Simulation summary

optB86b-vdW on r2SCAN geometries gives Ga replacing N (Ga_N) in MoN [Pnma] (remark: not checked against measurements; the perfect host can distort, which makes this less sure) a heat of solution of gallium (references: bulk Ga, N₂) of 5.35 eV.
optB86b-vdW on r2SCAN geometries predicts that Cd at an interstitial site (Cdᵢ) in TiSi₂ [Cmcm] (remark: not checked against measurements; it pushes an atom of Si off its site) has a dissolution energy of Cd, referenced to bulk Cd of 5.54 eV.
PBEsol on r2SCAN geometries predicts that Cd replacing Al (Cd_Al) in TiAl₃ [I4/mmm] (most stable of the symmetry-inequivalent sites) (remark: not checked against measurements) has a solution energy of Cd relative to bulk Cd and bulk Al of 0.99 eV.
RPBE on r2SCAN geometries gives Nb on Zr's site in ZrN [Fm-3m] (rich limits set by the pure elements or spontaneous vacancies, ignoring other compounds) (remark: not checked against measurements) a defect formation energy of dissolved Nb, Zr-rich chemical potentials, bulk Nb reference of 1.04 eV and a defect formation energy of dissolved Nb, N-rich chemical potentials, bulk Nb reference of -0.93 eV.
r²SCAN predicts that Ru replacing Si (Ru_Si) in RhSi [Pnma] (remark: not checked against measurements) has a solution energy of Ru relative to bulk Ru and bulk Si of 3.96 eV.
optB86b-vdW on r2SCAN geometries predicts that Ir on C's site in Mo2C [Pbcn] (remark: not checked against measurements) has an Ir impurity formation energy, referenced to bulk Ir and diamond of 5.06 eV.
r²SCAN predicts that Sn replacing Nb (Sn_Nb) in NbSi₂ [P6₂22] (remark: not checked against measurements) has a solution energy of Sn relative to bulk Sn and bulk Nb of 5.50 eV.
RPBE on rescaled r2SCAN geometries gives the bound I–vacancy pair, with the vacancy on the Ir site, in IrSi [Pnma] (I adjacent to 6 Si and 4 Ir, including the cost of creating the vacancy, HI as I source with H₂ as by-product, elemental reservoir for the removed Ir) (remark: not checked against measurements) a solution energy without ZPE correction of 5.47 eV and a ΔE_sol (with r2SCAN ZPE correction) of 5.49 eV.
RPBE on r2SCAN geometries predicts that Os replacing Ta (Os_Ta) in Ta₅N₆ [P6₃/mcm] (most stable of the symmetry-inequivalent sites) (remark: not checked against measurements) has a solution energy of Os relative to bulk Os and bulk Ta of 3.63 eV.
r²SCAN gives the bound F–vacancy pair, with the vacancy on the Ni site, in Ni₂Al₃ [P3̄m1] (F coordinated by 2 Al, vacancy formation energy included, F from HF releasing H₂, removed Ni referenced to elemental Ni) (remark: not checked against measurements) a solution energy without ZPE correction of 1.29 eV and a solution energy E_sol including zero-point energy of 1.23 eV.
HSE06 on r2SCAN geometries predicts that Sb dissolved interstitially in a-Si:H with 10% H (charge state +1, EF at midgap, averaged over the lowest-energy site of each cell) (remark: not checked against measurements; a learned potential made the glass; the glass settled further in some cells) has a solution energy relative to a free Sb atom of -2.47 eV.
RPBE on r2SCAN geometries gives V on Ru's site in Ru2Al3 [I4/mmm] (rich limits set by the pure elements or spontaneous vacancies, ignoring other compounds) (remark: not checked against measurements) a defect formation energy of dissolved V, Ru-rich chemical potentials, bulk V reference of 1.41 eV and a defect formation energy of dissolved V, Al-rich chemical potentials, bulk V reference of -0.28 eV.